DFT results

Within r2SCAN+D3(BJ), TaPt3 (space group Pmmn) is found to have a mean density of states in a window of roughly ±0.4 eV centred on EF of 0.498 states/eV per atom.
the AgAuCuSn(100) surface (space group P21/m) (10.2 Å slab) was studied in r2SCAN+SOC, where its vacuum work function equals 4.44 eV.
Within BLYP, the Co2ZnSn4(10-11) surface (space group R-3m) (10.8 Å slab) is found to have a mean density of states in a window of roughly ±0.2 eV centred on EF of 0.727 states/eV per atom.
Within HSE06, vanadium on the Mn site in Na2MnTeO6 (space group R3) (1 out of 4) is found to have a theoretical energy separation between the highest filled and lowest empty states of 3.073 eV, a total spin moment ms of the cell of 10 μB and a max. atomic spin moment ms of 2.771 μB.
the TaNb2C3(100) surface (space group P4/nmm) (7.9 Å slab) was studied in HISS+SOC, where its theoretical VBM–CBM gap equals 0.00 eV.
the Ag3PSe4(100) surface (space group Pmn21) (11.8 Å slab) was studied in HSE06, where its EA equals 3.83 eV.
A neutral vacancy on the Te sublattice (VTe) (next to 2 Mo and 1 W) in W2TiMoTe8 (space group Pmm2) (24-atom cell, chemical potentials of the pure elements) was studied in r2SCAN+rVV10, where its formation enthalpy equals 3.27 eV.
Within vdW-DF2, Na on the Cd site (NaCd) in zinc-blende CdS (space group F-43m) (1 out of 16) is found to have a theoretical largest eigenvalue gap in the neighborhood of the Fermi level of 1.057 eV and a theoretical energy separation between the highest filled and lowest empty states of 0.000 eV. In the lab, undoped CdS (sphalerite, F-43m) shows a band gap of 2.42 eV (298 K).
Within PBEsol, a neutral Se-on-Sc antisite (SeSc) (site 2 of 3) in Sc5AsSe4 (space group Immm) (30-atom simulation cell) is found to have a mean density of states in a window of roughly ±0.4 eV centred on EF of 0.405 states/eV per atom.
V substituting for Ti in HfTiMn4 (space group F-43m) (1 in 4) was studied in PBEsol+DMFT, where its long-time d-shell moment in the paramagnet (maximum over sites) equals 0.928 μB and its largest equal-time local magnetic moment of any d shell equals 2.245 μB.
Within LDA, the Ti3GaN(100) surface (space group P4/mbm) (5.7 Å slab) (remark: doubtful: it includes the strain energy of another functional's geometry) is found to have a surface energy of 2.52 J m-2.
Within MACE-MPA-0 (machine-learned potential), a neutral vacancy on the C sublattice (v_C) (next to 6 V) in V3MnGa2C2 (space group P3m1) (32-atom cell, chemical potentials of the pure elements) is found to have a formation enthalpy of 2.41 eV.